Calculated properties

compound	symmetry	case	functional	remark	result
rhombohedral CoLa2Sn	R3m	-	PBEsol+DMFT	-	largest lasting moment of a d shell in the paramagnet 0.291 μB; largest instantaneous moment of a d shell 1.517 μB; mass enhancement of the quasiparticles 1.220
rhombohedral AgNiSrZn	R3m	-	PBEsol+DMFT	-	largest lasting moment of a d shell in the paramagnet 0.063 μB; largest instantaneous moment of a d shell 0.882 μB; mass enhancement of the quasiparticles 1.169
cubic GaPd3	Pm-3m	-	PBEsol+DMFT	-	largest lasting moment of a d shell in the paramagnet 0.053 μB; largest instantaneous moment of a d shell 0.722 μB; mass enhancement of the quasiparticles 1.087
tetragonal LiTi	P4/nmm	-	PBEsol+DMFT	-	largest lasting moment of a d shell in the paramagnet 0.120 μB; largest instantaneous moment of a d shell 1.692 μB; mass enhancement of the quasiparticles 1.136
cubic BiInNi	F-43m	-	PBEsol+DMFT	-	largest lasting moment of a d shell in the paramagnet 0.050 μB; largest instantaneous moment of a d shell 0.946 μB; mass enhancement of the quasiparticles 1.183
rhombohedral CaMgRh3Sr	R3m	-	PBEsol+DMFT	-	largest lasting moment of a d shell in the paramagnet 0.101 μB; largest instantaneous moment of a d shell 1.058 μB; mass enhancement of the quasiparticles 1.200
tetragonal CuMn4Pd3	P4/mmm	-	PBEsol+DMFT	not the ground state	largest lasting moment of a d shell in the paramagnet 3.982 μB; largest instantaneous moment of a d shell 4.060 μB
rhombohedral AsBaRh2	R-3m	-	PBEsol+DMFT	-	largest lasting moment of a d shell in the paramagnet 0.037 μB; largest instantaneous moment of a d shell 1.108 μB; mass enhancement of the quasiparticles 1.093
hexagonal B4Nb	P6_3/mmc	-	PBEsol+DMFT	-	largest lasting moment of a d shell in the paramagnet 0.099 μB; largest instantaneous moment of a d shell 1.690 μB; mass enhancement of the quasiparticles 1.062
Nb3Au2	I4/mmm	-	PBEsol+DMFT	-	largest lasting moment of a d shell in the paramagnet 0.096 μB; largest instantaneous moment of a d shell 1.760 μB; mass enhancement of the quasiparticles 1.103
Zr2CoGe	P21/m	-	PBEsol+DMFT	-	largest lasting moment of a d shell in the paramagnet 0.175 μB; largest instantaneous moment of a d shell 1.467 μB; mass enhancement of the quasiparticles 1.121
hexagonal Co3Ni2Pd	P-6m2	-0.5% biaxial strain in the (11-20) plane	PBEsol+DMFT	-	largest lasting moment of a d shell in the paramagnet 1.265 μB; largest instantaneous moment of a d shell 1.767 μB; mass enhancement of the quasiparticles 2.851
tetragonal titanium digermanide	I4/mmm	-	PBEsol+DMFT	-	largest lasting moment of a d shell in the paramagnet 0.222 μB; largest instantaneous moment of a d shell 1.647 μB; mass enhancement of the quasiparticles 1.158
tetragonal AsRu2SiSr	I4mm	-	PBEsol+DMFT	-	largest lasting moment of a d shell in the paramagnet 0.069 μB; largest instantaneous moment of a d shell 1.420 μB; mass enhancement of the quasiparticles 1.111
tetragonal CaMgN2Rh2	P4/mmm	-	PBEsol+DMFT	-	largest lasting moment of a d shell in the paramagnet 0.092 μB; largest instantaneous moment of a d shell 1.243 μB; mass enhancement of the quasiparticles 1.125
cubic Co8N	Fm-3m	on the lattice of Mn8N	PBEsol+DMFT	-	largest lasting moment of a d shell in the paramagnet 1.881 μB; largest instantaneous moment of a d shell 1.978 μB
trigonal C5HfNb2Si2	P3m1	-	PBEsol+DMFT	-	largest lasting moment of a d shell in the paramagnet 0.072 μB; largest instantaneous moment of a d shell 1.618 μB; mass enhancement of the quasiparticles 1.048
tetragonal Au2V	I4/mmm	-	PBEsol+DMFT	not the ground state	largest lasting moment of a d shell in the paramagnet 2.524 μB; largest instantaneous moment of a d shell 2.914 μB
tetragonal NbW	P4/nmm	-	PBEsol+DMFT	-	largest lasting moment of a d shell in the paramagnet 0.055 μB; largest instantaneous moment of a d shell 1.720 μB; mass enhancement of the quasiparticles 1.049
hexagonal MoN6W5	P-62m	-	PBEsol+DMFT	-	largest lasting moment of a d shell in the paramagnet 0.120 μB; largest instantaneous moment of a d shell 1.714 μB; mass enhancement of the quasiparticles 1.032
tetragonal CaGa6Ni	P4/mmm	on the lattice of CaAuGa6	PBEsol+DMFT	-	largest lasting moment of a d shell in the paramagnet 0.047 μB; largest instantaneous moment of a d shell 0.975 μB; mass enhancement of the quasiparticles 1.066
tetragonal CoFeNi5Pt	P4/mmm	-	PBEsol+DMFT	-	largest lasting moment of a d shell in the paramagnet 2.563 μB; largest instantaneous moment of a d shell 2.776 μB
stannite copper manganese tin selenide	-	-1% biaxial strain in the (001) plane	PBEsol+DMFT	-	largest lasting moment of a d shell in the paramagnet 4.466 μB; largest instantaneous moment of a d shell 4.513 μB
tetragonal CoMn4Pd	P4/mmm	-	PBEsol+DMFT	-	largest lasting moment of a d shell in the paramagnet 3.089 μB; largest instantaneous moment of a d shell 3.371 μB